First-principles data

1. Sr2Bi2S7 (Imma): r2SCAN formation energy -0.84 eV per atom
2. Lu2SiSe (R-3m): MACE-MPA-0 (machine-learned potential) formation energy -1.23 eV per atom
3. Sc8AsP3Se4 (R-3m): PET-OMAD-S (machine-learned potential) formation energy -1.70 eV per atom
4. ScMn2P2 (I4/mmm): BLYP formation energy -0.76 eV per atom
5. Mg3CdZn2Se6 (Cm): r²SCAN+rVV10 (remark: doubtful: it includes the strain energy of another functional's geometry) formation energy -1.11 eV per atom
6. AuCd2SnBi (P3m1): MACE-MPA-0 (machine-learned potential) formation energy -0.01 eV per atom
7. ordered ScAs0.5Sb0.5 (R-3m): PBEsol formation energy -1.18 eV per atom
8. CoIn4Cu5 (P3m1): PET-OMat-S (machine-learned potential) formation energy 0.29 eV per atom
9. Au5Li (P-62m): PET-OMat-S (machine-learned potential) formation energy -0.24 eV per atom
10. Cs2GeCl3Br (I4mm): r²SCAN+D3(BJ) formation energy -1.74 eV per atom
11. Sc3Ga2Al3N8 (Cmm2): PBEsol formation energy -1.30 eV per atom
12. ordered Ta0.5Nb0.5C (Pm): PBEsol formation energy -0.66 eV per atom
13. Cs2KInF4 (Cm): WC formation energy -2.59 eV per atom
14. TiCr5Ga2 (P-4m2): LAK (remark: doubtful: it includes the strain energy of another functional's geometry) formation energy 0.32 eV per atom
15. Ti6MoSb2 (P-62m): PBEsol formation energy -0.31 eV per atom
16. SnCd2HgS4 (I-42m): PBEsol formation energy -0.37 eV per atom
17. ordered LaAl0.75Ga0.25 (C2/m): HSE06 formation energy -0.52 eV per atom
18. Ca3Y (P4/mmm): PET-OMAD-S (machine-learned potential) formation energy 0.07 eV per atom
19. Zn5In2S8 (I-4m2): AM05 (remark: doubtful: it includes the strain energy of another functional's geometry) formation energy -0.74 eV per atom
20. Ta5Sb (P2/m): WC (remark: doubtful: it includes the strain energy of another functional's geometry) formation energy -0.04 eV per atom
21. MgBi2O6 (P-31m): r2SCAN formation energy -1.31 eV per atom
22. IrPtNiSi3 (Pmm2): optB88-vdW (remark: doubtful: it includes the strain energy of another functional's geometry) formation energy -0.27 eV per atom
23. K2HgSnSe4 (I-42m): SevenNet-l3i5 (machine-learned potential) formation energy -0.74 eV per atom
24. Ga4AlN2As3 (Imm2): r²SCAN+rVV10 (remark: doubtful: it includes the strain energy of another functional's geometry) formation energy -0.40 eV per atom